First-principles data

Q: What does r2SCAN-L give for ordered In<sub>2</sub>Si<sub>0.5</sub>Ge<sub>0.5</sub>STe<sub>2</sub> (Amm2, #38) (remark: doubtful: it includes the strain energy of another functional's geometry)?
A: The In<sub>2</sub>GeSTe<sub>2</sub>–In<sub>2</sub>SiSTe<sub>2</sub> mixing energy (I4mm endmembers as reference) is 15.61 meV per atom.